Simulation summary

## MgKP (P4/nmm, tetragonal), neutral point defect V_K, supercell of 24 atoms
r²SCAN results
largest local magnetic moment (spin contribution): 0.106 μ_B

## barium hexafluorogermanate (R-3m, rhombohedral), point defect B_Ge, +1.6% biaxial strain in the (0001) plane, 1/4 doping
PBE results
unit-cell edge length c: 7.201 Å
average distance from the impurity site to the 6 nearest atoms: 1.914 Å
relative change in volume per atom: 0.333 %

## BiSb3Te6 (Cm, monoclinic), sheet, N = 2 layers
LDA results
CBM depth below vacuum: 4.62 eV

## Ru2Al3 (I4/mmm), (001) surface, 14.3 Å film
PBEsol results
average nearest-neighbor distance: 2.518 Å
film thickness (nucleus to nucleus): 12.49 Å
minimum nearest-neighbour distance: 2.467 Å